With r2SCAN meta-GGA, we obtain for nitrogen in an interstitial position paired with substitutional titanium on the hafnium site in m-hafnium oxide (charge state +1) (remark: such values missed their lab check, which had only other elements) an initial-state chemical shift of the hafnium 4f binding energy for one atom 3.1 Å from the centre of the defect, referenced to the perfect lattice of 0.38 eV, an initial-state chemical shift of the hafnium 4f binding energy for one atom 3.3 Å from the centre of the defect, referenced to the perfect lattice of 0.36 eV, an initial-state chemical shift of the hafnium 4f binding energy for one atom 3.5 Å from the centre of the defect, referenced to the perfect lattice of 0.44 eV and an initial-state chemical shift of the hafnium 4f binding energy for one atom 3.6 Å from the centre of the defect, referenced to the perfect lattice of 0.25 eV.